DFT results

Ti2RhIn (P4/mmm) by r²SCAN -> average Bader volume per Ti atom 11.7 Å³, average Bader volume per Rh atom 20.6 Å³, average Bader volume per In atom 24.2 Å³